Computed values

Calculations on Bi_Sn in I4Li2Sn (space group P-1) (1 of 5 replaced) with DFT-r2SCAN (remark: doubtful: the cells may differ in a second way, such as a distortion that only some of them made, so their differences needn't come from the stated change) yield a calculated largest Eg near the Fermi energy of 1.216 eV and a calculated gap between the highest occupied and lowest unoccupied levels of 1.216 eV. With WC, we obtain for Ag_Pb (6-fold site) in minium (lead(II,IV) oxide) (1 of 12 replaced) a calculated largest Eg near the Fermi energy of 0.655 eV and a calculated gap between the highest occupied and lowest unoccupied levels of 0.000 eV. As measured, undoped Pb3O4 (red lead, P42/mbc) has a band gap of 2.25 eV. Calculations on InGa3Se4 (space group Pmm2) with DFT (LDA) yield a calculated largest Eg near the Fermi energy of 0.543 eV and a calculated gap between the highest occupied and lowest unoccupied levels of 0.543 eV. Calculations on ordered Cd0.8Hg0.2S0.6Se0.4 (space group Cm) with r²SCAN0 yield a calculated largest Eg near the Fermi energy of 2.160 eV and a calculated gap between the highest occupied and lowest unoccupied levels of 2.160 eV. With DFT-HSE06, we obtain for V_H (q = 0) (site 2 of 2) in tetragonal magnesium cobalt hydride (supercell of 32 atoms) (remark: doubtful: the run may have ended in a false, metastable or unconverged electronic or spin state) a calculated largest Eg near the Fermi energy of 0.626 eV, a calculated gap between the highest occupied and lowest unoccupied levels of 0.000 eV, a total magnetization of the cell of 0.250 Bohr magnetons and a maximum atom-resolved spin moment of 0.205 Bohr magnetons. In experiments on undoped Mg2CoH5 (P4/nmm), the band gap is 2.0 eV (empty Mg p-states to valence band edge, X-ray absorption and emission). With DFT-HSE06, we obtain for ordered Sn0.4375Ge0.5625 (space group P1) a calculated largest Eg near the Fermi energy of 0.214 eV and a calculated gap between the highest occupied and lowest unoccupied levels of 0.214 eV. With DFT-HSE06, we obtain for Y2Zr2O7 (yttrium zirconate) (space group C2/m) a calculated largest Eg near the Fermi energy of 6.016 eV and a calculated gap between the highest occupied and lowest unoccupied levels of 6.016 eV. With HISS, we obtain for Br_I in H4I2O2Sr (space group C2/m) (1 of 6 replaced) a calculated largest Eg near the Fermi energy of 5.698 eV and a calculated gap between the highest occupied and lowest unoccupied levels of 5.698 eV. Calculations on Bi_S (site 2 of 2) in Ga3SSe2 (space group P3m1) (1 of 6 replaced) with DFT (LDA) yield a calculated largest Eg near the Fermi energy of 0.612 eV and a calculated gap between the highest occupied and lowest unoccupied levels of 0.000 eV. With r²SCAN+D3(BJ), we obtain for V_Sc (q = 0) (site 2 of 2) in InN7Sc4Y2 (space group R-3m) (supercell of 42 atoms) (remark: doubtful: the moment doesn't fit the electron count, so bands are partly filled on this k-mesh) a calculated largest Eg near the Fermi energy of 1.169 eV and a calculated gap between the highest occupied and lowest unoccupied levels of 0.000 eV. Calculations on BaO4Sn3 (space group P-62c) with DFT-HSE06 yield a calculated largest Eg near the Fermi energy of 2.579 eV and a calculated gap between the highest occupied and lowest unoccupied levels of 2.579 eV. Calculations on SiTe (silicon monotelluride) (space group Cmc21) with HSE06+D3 yield a calculated largest Eg near the Fermi energy of 1.011 eV and a calculated gap between the highest occupied and lowest unoccupied levels of 1.011 eV. As measured, SiTe (amorphous) has an optical gap of 1.24 eV (mobility edge to mobility edge transition, pump-probe reflectivity).